Computed values

Formula	Case	Method	Remark	Bader charge of the reacting Ru atom at the transition state [e]	Bader charge of the reacting C atom at the transition state [e]	Bader charge of the reacting H atom at the transition state [e]
Ru(0001) (clean surface)	reaction HfCp(NMe2)3 → C11H22HfN3* + H* (by C-H scission; HfCp(NMe2)3 = (cyclopentadienyl)tris(dimethylamido)hafnium), slab cell with a surface area of 1.01 nm²	r2SCAN+rVV10	crowded by its periodic images	0.03	0.21	-0.03